DFT results

With PBE, we obtain for HfW2Ti5C8 (C2/m) a density of states within about 0.4 eV of the Fermi level of 0.279 states/eV per atom.
Calculations on a sheet of MnBiSbTe4 (R3m) (1 layer) with PBE+D3(BJ) yield an electron affinity of 4.03 eV.
Calculations on GaNbS2Se2 (No. 6) with PBE+D3(BJ) yield a volume of 21.5 Å³ per atom.
With PBE, we obtain for PbCaZrTiO6 (No. 82) (remark: doubtful) a mean electron effective mass of 1.02 electron masses.
Calculations on the (100) surface of Ti2GeSi3 (C2) (6.3 Å film) with PBEsol yield a work function of 4.29 eV.
With r²SCAN, we obtain for HfRe2(10-10) surface (No. 194) (t_film = 9.0 Å) a work function of 4.01 eV.
Calculations on MgBeO2 (P3m1) with LDA yield a theoretical band gap of 4.46 eV.
With PBE, we obtain for Si2CGe(100) surface (No. 31) (t_film = 5.2 Å) a density of states within about 0.2 eV of the Fermi level of 0.452 states/eV per atom.
When bulk Li3Sb (β, Fm-3m) is measured, the band gap is 1.25 eV. Calculations on the (110) surface of Li3Sb (Fm-3m) (13.9 Å film) with HSEsol yield a theoretical band gap of 1.63 eV.
Calculations on ordered Sn0.5Si0.25Ge0.25O2 (No. 47) with MACE-MPA-0 (machine-learned potential) yield an elastic Debye temperature of 629.2 K.
With PBE, we obtain for a sheet of HfZrS4 an electron affinity of 5.25 eV.
With SevenNet-l3i5 (machine-learned potential), we obtain for Sb substituting for As (next to 4 In) in In3Ga3P4As2 (P3m1) (1 in 6) a substitution energy of 0.56 eV.
Calculations on a neutral Cd vacancy in spinel CdAl2O4 (Fd-3m) (28-atom cell) with PBE yield a mean outward shift of the defect site's first shell of neighbours of 0.034 Å and a largest shift of a host atom of 0.072 Å.
With PBE, we obtain for the (001) surface of ZrGeO4 (I41/a) (7.9 Å film) an ionization potential of 7.48 eV.
Calculations on a (001) thin film of ZrNi (thickness of about 8 Å, with substitution of the outermost Ni by Al) with LDA yield a density of states within about 0.2 eV of the Fermi level of 0.921 states/eV per atom.
Calculations on SbPbAsO6(11-20) surface (No. 149) (t_film = 10.4 Å) with HSE06@PBE yield a theoretical smallest direct gap of 4.039 eV.
With LDA, we obtain for Sr2AgO4 (No. 139) (remark: doubtful) a density of states within about 0.2 eV of the Fermi level of 0.171 states/eV per atom.
With PBE, we obtain for Ir2ZnSi2 (No. 164) a volume of 15.2 Å³ per atom.
With PBE, we obtain for CoAuGe2 (No. 31) a formation energy of 0.01 eV per atom.
Calculations on a (0001) thin film of AuAg3 (thickness of about 10 Å, with substitution of the outermost Ag by Cu) with PBE yield a work function of 4.70 eV.
Calculations on ordered Hf0.5Ti0.5Si(100) surface (No. 31) (t_film = 7.4 Å) with RPBE (remark: doubtful: it includes the strain energy of another functional's geometry) yield a surface energy of 1.78 J/m².
Experiment gives In0.5Al0.5N (alloy, wurtzite, P63mc) an optical gap of 2.56 eV (film, sputtered on sapphire, degenerate n-type 10^20-10^21 cm-3, Burstein-Moss shifted). Calculations on ordered In0.5Al0.5N(11-20) surface (No. 160) (t_film = 5.0 Å) with LDA yield a theoretical band gap of 0.54 eV.
With r2SCAN+rVV10, we obtain for the (10-10) surface of hexagonal-diamond Ge (P63/mmc) (10.4 Å film, hydrogen-capped) an electron affinity of 3.51 eV.
With r²SCAN, we obtain for RuIrGeSi(110) surface (No. 99) (t_film = 10.3 Å) a work function of 4.88 eV.